First-principles data

Q: What does r²SCAN+rVV10 give for the band of the Hf-O stretch of OH bonded to Hf (one mode per cell) at the reacting site after the step O-H* + O-Hf(OH)3* → (O)2Hf(OH)2* + H2O (earlier: HfCl4 binds at O-H and loses Cl as HCl, then H2O replaces the grafted group's Cl with OH, releasing HCl (three times)) on hydroxylated m-HfO2(-111) (2.3 terminal OH and 2.3 μ-OH per nm²) (1.3 nm² cell) (remark: not checked against measurements; the product may have lower forms)?
A: The infrared intensity (per cell, field normal to the surface) is 120 km/mol.

Q: What does PBEsol give for the band of the skeletal bend at N bonded to two C and Hf (mixed with the torsion of CH3 bonded to C; skeletal bend at Hf bonded to Ge and three N; the lower in wavenumber of 2 such; one mode per cell) at the reacting site after the step Ge-H* + Hf(NEtMe)4 → Ge-Hf(NEtMe)3* + HNEtMe on Ge(100)-(2×1):H with one H bonded to each Ge of every dimer (1.3 nm² cell) (remark: not checked against measurements; the product may have lower forms; rough, from few k-points)?
A: The infrared intensity (per cell, summed over both in-plane directions) is 14 km/mol.

Q: What does PBEsol give for the band of the rock of CH3 bonded to N (the 2nd highest in wavenumber of 4 such; one mode per cell) at the reacting site after the step Hf(NMe2)4 → Hf(NMe2)3* + NMe2* on adsorbate-free Ir(111) (1.0 nm² cell) (remark: not checked against measurements; the product may have lower forms)?
A: The infrared intensity (per cell, field normal to the surface) is 0.3 km/mol.

Q: What does PBEsol give for the band of the O-H stretch of weakly hydrogen-bonded OH bonded to Hf and Si (mixed with the O-H stretch of hydrogen-bonded OH bonded to Si; one mode per cell) at the reacting site after the step O-HfCl3* + glycol → O-HfCl2(OCH2CH2OH)* + HCl (earlier: HfCl4 binds at O-H and loses Cl as HCl) on α-cristobalite SiO2(101) with 4.9 single silanols per nm² (1.6 nm² cell) (remark: not checked against measurements; another conformer than in r2SCAN+rVV10; the product may have lower forms)?
A: The infrared intensity (per cell, field normal to the surface) is 16 km/mol.

Task: estimate the PBEsol result for the band of the Si-Si stretch of SiH2 bonded to C and Si (mixed with the motion of the slab's own bonds; one mode per cell) at the reacting site after the step SiH3CH3(g) → SiH2CH3* + H* (at the two atoms of one dimer (bare Si and bare Si)) on clean 2×1-reconstructed Si0.25Ge0.75(001) surface (2.5 nm² cell) (remark: not checked against measurements; the product may have lower forms; rough, from few k-points).
Answer: infrared intensity (per cell, summed over both in-plane directions) 0.6 km/mol

Q: What does r²SCAN+rVV10 give for the band of the In-N stretch of N bonded to two C and In (mixed with the skeletal bend at N bonded to two C and In; one mode per cell) at the reacting site after the step SiMe3(NMe2) → SiMe3* + NMe2* on InAs(110) (bare) (1.6 nm² cell) (remark: not checked against measurements; the product may have lower forms)?
A: The infrared intensity (per cell, field normal to the surface) is 2.3 km/mol.

Task: estimate the PBEsol result for the band of the twist of SiH2 bonded to Cl and Si (one mode per cell) at the reacting site after the step SiH3Cl(g) → SiH2Cl* + H* (at the two atoms of one dimer (bare Si and bare Si)) on clean 2×1-reconstructed Si(001) surface (2.4 nm² cell) (remark: not checked against measurements; the product may have lower forms).
Answer: infrared intensity (per cell, field normal to the surface) 0.6 km/mol

Task: estimate the PBEsol result for the band of the Hf-O stretch of O bonded to two Ga and Hf (mixed with the Ga-O stretch of O bonded to two Ga and Hf; skeletal bend at Ga bonded to five O; one mode per cell) at the reacting site after the step HfCl4 → HfCl3* + Cl* on bare β-Ga2O3(010) (1.4 nm² cell) (remark: not checked against measurements; other bonds also changed, which the equation doesn't show; the product may have lower forms).
Answer: infrared intensity (per cell, field normal to the surface) 26 km/mol